Simulation summary

RbKCdSiS<sub>4</sub> (space group I-4) was studied in r²SCAN, where its ΔE<sub>f</sub> equals -1.16 eV per atom.

Ni<sub>2</sub>BeSi<sub>2</sub> (space group P-3m1) was studied in a learned potential, which relaxed it where DFT didn't, where its MLIP-optimized volume equals 11.22 Å^3/atom, its E<sub>form</sub> (relaxed and evaluated with an ML potential) equals -0.445 eV per atom and its energy above the convex hull after relaxation with a machine-learned potential alone equals -31 meV atom⁻¹.

Within r²SCAN, Ta<sub>3</sub>Ir<sub>3</sub>ZnSb<sub>2</sub> (space group Imm2) is found to have an average volume per atom of 19.2 Å^3/atom.

RaSrSb (space group P4/nmm) was studied in r²SCAN+rVV10, where its theoretical density equals 5.72 g/cc, its energy relative to competing phases equals 56 meV atom⁻¹, its cohesive energy per atom equals 3.13 eV per atom and its D(E<sub>F</sub>) equals 0.10 per eV per atom.